Computed values

We ran r²SCAN on an O vacancy holding one H in amorphous In-Ga-Zn oxide (In:Ga:Zn = 2:1:3) (charge -1, with H bonded to In at 1.74 Å, and 2.46 Å from the nearest O) (remark: a learned potential made the glass; this method's wavenumbers just missed their lab check) and found that its top harmonic frequency among the H vibrations is 1746 1/cm and its QTAIM charge of H is -0.42 e.

We ran rev-vdW-DF2 on adsorbed H atom (H_ad) on free-standing monolayer 1T-PtSe2 (remark: such values missed their lab check) and found that its donor level (0/+1) above E_v is 0.39 eV, its donor level (0/+1) below E_c is 0.92 eV, its vacuum-aligned ε(+1/0) is -5.47 eV, its acceptor level (-1/0) above E_v is 1.28 eV, its acceptor level (-1/0) below E_c is 0.03 eV and its vacuum-aligned ε(0/-1) is -4.58 eV.

When gas-phase fragmentation of the C3F3⁻ anion to CF2⁻ and neutral C2F (parent molecule: trifluoropropargyl radical) is calculated with ωB97M-V//ωB97X-D3(BJ) (remark: not checked against measurements), the dissociation energy D_0 is 5.92 eV.

We ran HSE06 on r2SCAN geometries on an O atom (bonded to 2 In and 2 Ga at 1.92 to 2.29 Å) in a-In–Ga–Zn–O with cation ratio In:Ga:Zn = 2:1:1 (quenched structure 7, no defects) (remark: such values missed their lab check; a learned potential made the glass) and found that its C_Q(¹⁷O) is 2.12 MHz.

When the gas-phase dissociative ionization e⁻ + InCl3(py) → InCl2(py) + Cl⁺ + 2 e⁻ (py: pyridine) is calculated with ωB97M-V//ωB97X-D3(BJ) (remark: not checked against measurements), the thermodynamic threshold energy at 0 K is 17.04 eV.

When bis(2,4-dimethylpentadienyl)ruthenium adsorbed on a full inhibitor layer of (dimethylamino)trimethylsilane (bound by SiMe3(NMe2) + H* → SiC3H9* + C2H7N; 2.8 per nm²) on a-SiO2 (4.1 OH/nm²) (surface cell area 1.45 nm², p = 10 Pa) is calculated with transition-state theory on r2SCAN+rVV10 (remark: not checked against measurements; one patch of a glass that a learned potential made; the slab has a lower form; with estimated vibrations), the log₁₀ of the equilibrium fractional surface coverage of the undissociated molecule at 250 °C, reactions excluded is -10.2.

We ran ωB97M-V//ωB97X-D3(BJ) on the reaction SbCl2Br(g) + e⁻ → SbClBr⁺(g) + Cl(g) + 2e⁻ (remark: not checked against measurements) and found that its thermodynamic threshold energy at 0 K is 11.54 eV.

We ran r2SCAN+rVV10 on the etch step (*Ge)SiF3 + HF(g) → *GeH + SiF4(g) (HF breaking the last Si-Ge back bond; once the site has reacted with 2 F2) on Si0.5Ge0.5(100)-(2×1) with its dimer atoms each bearing one F (reactant-state bonds at one Si centre: r(Si–F) = 1.56/1.59/1.59 Å, r(Si–Ge) = 2.36 Å, cell area = 1.22 nm²) (remark: not checked against measurements; one random arrangement of the alloy; other bonds change too) and found that its reaction energy from the separated reactants to the separated products is -1.14 eV, its energy of reaction from the isolated reactants to the adsorbed products, without desorption is -1.66 eV and its E_des of the gaseous product is 0.53 eV.